Calculated properties

With HSE06, we obtain for InCu₂Sn₄ [R3̄m] ((112̄0) in-plane biaxial strain of +2%) (remark: without LO-TO splitting) a highest zone-center phonon of 147 cm-1. With r2SCAN, we obtain for BeCdSeTe [Pmm2] (+1.5% [001] uniaxial strain) a lattice constant a of 4.033 Å, a lattice constant b of 4.118 Å, a lattice constant c of 6.157 Å, a density of 5.327 g/cm³, a mean distance to the nearest neighbour of 2.449 Å and a shortest distance from Te to its first shell of neighbours of 2.469 Å. With HISS, we obtain for HfMoGe [Pnma] (+1.5% biaxial strain in the (100) plane) a density of states within about 0.4 eV of the Fermi level of 0.292 states/eV per atom, an energy relative to the unstrained cell of 7.387 meV/atom and a mean in-plane stress, positive in tension of 4.778 GPa. Calculations on Y₂Pd₄AlGa₃ [Amm2] with r2SCAN yield a volume of 18.3 Å³/atom. Calculations on Al₂Ir [Pmmm] with PBEsol yield a density of states within about 0.2 eV of the Fermi level of 0.316 states/eV per atom, a shear modulus (Hill average) of 85.79 GPa, a Young's modulus (Hill average) of 221.9 GPa, a Poisson's ratio (Hill average) of 0.293, a longitudinal speed of sound in a polycrystal of 5.515 km/s and a transverse speed of sound in a polycrystal of 2.983 km/s. Calculations on YHSSe [P2₁/m] with MACE-MPA-0 (machine-learned potential) yield a highest zone-centre vibration of the computed cell of 2542 cm⁻¹. With LDA (VWN), we obtain for MoMn2Al [Fm-3m] (-4.5% biaxial strain in the (001) plane, other dimensions held) a magnetic moment of 0.24 μB/atom. Calculations on bismuth indate [R3c] with HSE06 yield a theoretical smallest direct gap of 4.415 eV. Calculations on ZrTiCo₂Cu₂In₂ [P4̄m2] ((110) in-plane biaxial strain of +0.8%) with PET-MAD-S 1.6 (machine-learned potential) yield an energy relative to the unstrained cell of 0.873 meV/atom and a mean in-plane stress, positive in tension of 1.137 GPa. Calculations on MgB2GeN4 [I-42m] with G0W0+BSE yield a refractive index at 589 nm with excitons of 2.284. With r2SCAN, we obtain for Sr₃Ca₃GeO₈ [C2/m] ((001) in-plane biaxial strain of +1.5%) a lattice constant a of 9.847 Å, a lattice constant b of 9.866 Å, a lattice constant c of 6.836 Å, a density of 4.119 g/cm³, a mean distance to the nearest neighbour of 2.228 Å and a shortest distance from Ca to its first shell of neighbours of 2.412 Å. With PBEsol, we obtain for HgPbS2 [Cm] (remark: doubtful) an electron effective mass of 0.68 m_e.